Calculated properties

compound; symmetry; theory; result
Sc8GaSn2; C2/m; r2SCAN; "unscreened plasma frequency 1.58 eV; rms electron group velocity at E_F 1.60 ×10⁵ m/s; resistivity–mean free path product (ρλ) 34.9 ×10⁻¹⁶ Ω m²; minimum unscreened plasma frequency 1.38 eV; maximum plasma energy ħω_p 1.76 eV; resistivity–mean free path product along the best axis 28.7 ×10⁻¹⁶ Ω m²"
MgCo2Ga; P4/mmm; r2SCAN; "unscreened plasma frequency 3.65 eV; rms electron group velocity at E_F 3.90 ×10⁵ m/s; resistivity–mean free path product (ρλ) 15.4 ×10⁻¹⁶ Ω m²; minimum unscreened plasma frequency 2.74 eV; maximum plasma energy ħω_p 4.03 eV; resistivity–mean free path product along the best axis 12.7 ×10⁻¹⁶ Ω m²"
Hf₃VIr₁₂; P4/mmm; r2SCAN; "unscreened plasma frequency 5.04 eV; rms electron group velocity at E_F 4.99 ×10⁵ m/s; resistivity–mean free path product (ρλ) 10.4 ×10⁻¹⁶ Ω m²; minimum unscreened plasma frequency 4.39 eV; maximum plasma energy ħω_p 5.34 eV; resistivity–mean free path product along the best axis 9.34 ×10⁻¹⁶ Ω m²"
WRh₂Pd; Pmmn; r2SCAN; "unscreened plasma frequency 3.75 eV; rms electron group velocity at E_F 3.35 ×10⁵ m/s; resistivity–mean free path product (ρλ) 13.1 ×10⁻¹⁶ Ω m²; minimum unscreened plasma frequency 3.08 eV; maximum plasma energy ħω_p 4.33 eV; resistivity–mean free path product along the best axis 10.1 ×10⁻¹⁶ Ω m²"
YbCu₄Cd; F4̄3m; r2SCAN; "unscreened plasma frequency 4.25 eV; rms electron group velocity at E_F 3.77 ×10⁵ m/s; resistivity–mean free path product (ρλ) 11.5 ×10⁻¹⁶ Ω m²"
Sc2NiZnC; P4/mmm; r2SCAN; "unscreened plasma frequency 3.65 eV; rms electron group velocity at E_F 3.72 ×10⁵ m/s; resistivity–mean free path product (ρλ) 14.6 ×10⁻¹⁶ Ω m²; minimum unscreened plasma frequency 3.42 eV; maximum plasma energy ħω_p 4.07 eV; resistivity–mean free path product along the best axis 11.5 ×10⁻¹⁶ Ω m²"
Ti₂NbRh₂Al₅; P4/mbm; r2SCAN; "unscreened plasma frequency 1.91 eV; rms electron group velocity at E_F 2.91 ×10⁵ m/s; resistivity–mean free path product (ρλ) 41.6 ×10⁻¹⁶ Ω m²; minimum unscreened plasma frequency 1.84 eV; maximum plasma energy ħω_p 1.95 eV; resistivity–mean free path product along the best axis 39.0 ×10⁻¹⁶ Ω m²"
Ca₃Ni₆Pd₂Pt; R3̄m; r2SCAN; "unscreened plasma frequency 3.16 eV; rms electron group velocity at E_F 3.32 ×10⁵ m/s; resistivity–mean free path product (ρλ) 18.4 ×10⁻¹⁶ Ω m²; minimum unscreened plasma frequency 2.85 eV; maximum plasma energy ħω_p 3.31 eV; resistivity–mean free path product along the best axis 16.9 ×10⁻¹⁶ Ω m²"
Pd₆AuIn; C2/m; r2SCAN; "unscreened plasma frequency 4.91 eV; rms electron group velocity at E_F 4.79 ×10⁵ m/s; resistivity–mean free path product (ρλ) 11.2 ×10⁻¹⁶ Ω m²; minimum unscreened plasma frequency 4.50 eV; maximum plasma energy ħω_p 5.20 eV; resistivity–mean free path product along the best axis 10.2 ×10⁻¹⁶ Ω m²"
Nb₆Cu₇; R3̄m; r2SCAN; "unscreened plasma frequency 3.00 eV; rms electron group velocity at E_F 2.62 ×10⁵ m/s; resistivity–mean free path product (ρλ) 15.3 ×10⁻¹⁶ Ω m²; minimum unscreened plasma frequency 2.91 eV; maximum plasma energy ħω_p 3.05 eV; resistivity–mean free path product along the best axis 14.8 ×10⁻¹⁶ Ω m²"
Ca₂LaScSe₄; P2/m; r2SCAN+rVV10; "unscreened plasma frequency 3.59 eV; rms electron group velocity at E_F 5.09 ×10⁵ m/s; resistivity–mean free path product (ρλ) 20.6 ×10⁻¹⁶ Ω m²; minimum unscreened plasma frequency 2.99 eV; maximum plasma energy ħω_p 3.95 eV; resistivity–mean free path product along the best axis 17.3 ×10⁻¹⁶ Ω m²"
Pr₅Ga₃; P4/ncc; r2SCAN; "unscreened plasma frequency 1.51 eV; rms electron group velocity at E_F 1.86 ×10⁵ m/s; resistivity–mean free path product (ρλ) 43.9 ×10⁻¹⁶ Ω m²; minimum unscreened plasma frequency 1.33 eV; maximum plasma energy ħω_p 1.59 eV; resistivity–mean free path product along the best axis 39.7 ×10⁻¹⁶ Ω m²"
TiNiAl; P6̄2m; r2SCAN; "unscreened plasma frequency 2.32 eV; rms electron group velocity at E_F 2.32 ×10⁵ m/s; resistivity–mean free path product (ρλ) 24.5 ×10⁻¹⁶ Ω m²; minimum unscreened plasma frequency 0.75 eV; maximum plasma energy ħω_p 3.87 eV; resistivity–mean free path product along the best axis 9.10 ×10⁻¹⁶ Ω m²"
Co2NiCu; P4mm; r2SCAN; "unscreened plasma frequency 6.71 eV; rms electron group velocity at E_F 5.93 ×10⁵ m/s; resistivity–mean free path product (ρλ) 7.87 ×10⁻¹⁶ Ω m²; minimum unscreened plasma frequency 6.57 eV; maximum plasma energy ħω_p 6.78 eV; resistivity–mean free path product along the best axis 7.22 ×10⁻¹⁶ Ω m²"
CeMnSi₂; Cmcm; r2SCAN; "unscreened plasma frequency 1.67 eV; rms electron group velocity at E_F 1.67 ×10⁵ m/s; resistivity–mean free path product (ρλ) 32.7 ×10⁻¹⁶ Ω m²; minimum unscreened plasma frequency 1.38 eV; maximum plasma energy ħω_p 1.87 eV; resistivity–mean free path product along the best axis 27.2 ×10⁻¹⁶ Ω m²"
CeCoCd; Cmcm; r2SCAN; "unscreened plasma frequency 3.60 eV; rms electron group velocity at E_F 4.09 ×10⁵ m/s; resistivity–mean free path product (ρλ) 16.3 ×10⁻¹⁶ Ω m²; minimum unscreened plasma frequency 1.36 eV; maximum plasma energy ħω_p 4.40 eV; resistivity–mean free path product along the best axis 10.8 ×10⁻¹⁶ Ω m²"